Simulation summary

* Gd2Ir3Pt (space group R-3m): DFT (r2SCAN) magnetic moment per atom 2.4 μB per atom
* LiCN (space group R3m): DFT (r2SCAN) magnetic moment per atom 0.0 μB per atom
* Chevrel-phase DyMo6S8: DFT (r2SCAN) (remark: 4f moments left out) magnetic moment per atom 0.0 μB per atom
* NaB3O5 (space group Fdd2): DFT-PBE magnetic moment per atom 0.0 μB per atom
* 1T-MnO2: r2SCAN+U magnetic moment per atom 1.0 μB per atom
* Cs2Ba2BiI3 (space group R-3m): r2SCAN+rVV10 magnetic moment per atom 0.0 μB per atom
* ZnCl2 (space group Pna21): DFT (r2SCAN) magnetic moment per atom 0.0 μB per atom
* NaInS2 (space group I41/amd): DFT-PBE magnetic moment per atom 0.0 μB per atom
* RhGaAl (space group C2221): DFT (r2SCAN) magnetic moment per atom 0.0 μB per atom
* Eu2AuAs (space group R-3m): DFT-PBE magnetic moment per atom 3.5 μB per atom
* NiPt2B (space group C2/m): DFT (r2SCAN) magnetic moment per atom 0.0 μB per atom
* As4O4F12 (space group P-1): r2SCAN+D4 magnetic moment per atom 0.0 μB per atom
* UTi2O6 (space group C2/m): DFT-PBE magnetic moment per atom 0.2 μB per atom
* SrRhSi (space group P4/nmm): r2SCAN+rVV10 magnetic moment per atom 0.0 μB per atom
* GdAg2 (space group I4/mmm): DFT (r2SCAN) magnetic moment per atom 0.0 μB per atom
* Tl3PbNbO5 (space group Cm): r2SCAN+rVV10 magnetic moment per atom 0.0 μB per atom
* Cs2TlNiO4 (space group C2/m): r2SCAN+U magnetic moment per atom 0.0 μB per atom
* Li2HoSb (space group Fm-3m): DFT (r2SCAN) (remark: 4f moments left out) magnetic moment per atom 0.0 μB per atom
* KLaIrH5 (space group P4/nmm): DFT (r2SCAN) magnetic moment per atom 0.0 μB per atom
* skippenite (Bi2TeSe2): HSE06+D3 magnetic moment per atom 0.0 μB per atom
* TlBiSbTe2 (space group R-3m): r2SCAN+rVV10 magnetic moment per atom 0.0 μB per atom
* LiMn4GaAs4 (space group I-42m): r2SCAN+rVV10 magnetic moment per atom 0.0 μB per atom
* K2Sr2Co2O7 (space group P-31m): r2SCAN+U magnetic moment per atom 0.0 μB per atom
* MgMnO3 (space group R-3): hybrid DFT (HSE06) magnetic moment per atom 0.0 μB per atom
* SiP2O7 (space group P63/mmc): DFT-PBE magnetic moment per atom 0.0 μB per atom
* monoclinic V6C5 (space group C2/m): DFT (r2SCAN) magnetic moment per atom 0.0 μB per atom
* ScRe3OsSi2 (space group Amm2): DFT (r2SCAN) magnetic moment per atom 0.0 μB per atom
* Y4Ir3 (space group I-43d): DFT (r2SCAN) magnetic moment per atom 0.0 μB per atom
* Cr4MnCoC2 (space group Pmc21): DFT-PBE magnetic moment per atom 0.0 μB per atom
* La3Ir9Ge4Si2 (space group P-62m): DFT (r2SCAN) magnetic moment per atom 0.0 μB per atom
* Na2LiNiH6 (space group Fm-3m): DFT (r2SCAN) magnetic moment per atom 0.1 μB per atom
* CsPdMoF6 (space group Imma): DFT (r2SCAN) magnetic moment per atom 0.1 μB per atom